C6 Nb5 Ti1 (space group C2/m) by r2SCAN → wavelength of the reflectance dip 500 nm, dip reflectivity R_dip 34 %
Rh2 Sc1 Y1 (space group Fm-3m) by r2SCAN → wavelength of the reflectance dip 430 nm, dip reflectivity R_dip 28 %
L12 MgAl3 by r2SCAN → wavelength of the reflectance dip 740 nm, dip reflectivity R_dip 69 %
Mg3NiGa3Ge2 (space group P-62m) by r2SCAN → wavelength of the reflectance dip 440 nm, dip reflectivity R_dip 58 %
C1 Ca1 Sb1 Y2 (space group P4/mmm) by r2SCAN → wavelength of the reflectance dip 540 nm, dip reflectivity R_dip 29 %
Ga4 Ir3 La1 (space group P4/mmm) by r2SCAN → wavelength of the reflectance dip 690 nm, dip reflectivity R_dip 52 %
LiMgPtAl (space group F-43m) by r2SCAN → wavelength of the reflectance dip 400 nm, dip reflectivity R_dip 15 %
B5 Ir2 Pt1 W2 (space group Imm2) by r2SCAN → wavelength of the reflectance dip 530 nm, dip reflectivity R_dip 46 %
CaLa3As4 (space group Pm-3m) by r²SCAN+rVV10 → wavelength of the reflectance dip 620 nm, dip reflectivity R_dip 25 %
La1 Ni2 Zr1 (space group P4/mmm) by r2SCAN → wavelength of the reflectance dip 400 nm, dip reflectivity R_dip 45 %
Al8 Cu4 Nd1 (space group I4/mmm) by r2SCAN → wavelength of the reflectance dip 600 nm, dip reflectivity R_dip 62 %
Au1 Ga1 Sn1 (space group F-43m) by r2SCAN → wavelength of the reflectance dip 400 nm, dip reflectivity R_dip 59 %